Computed values

B substituting for Si at the Σ5 (310)[001] symmetric tilt grain boundary in diamond-cubic Si, charge 0, one solute atom per 0.94 nm² by DFT (PBEsol) (remark: not checked against measurements; a carrier is delocalized, so it depends on the cell's size) -> E_seg at the most favorable segregation site, relative to a substitutional site in bulk Si (negative if bound) -0.11 eV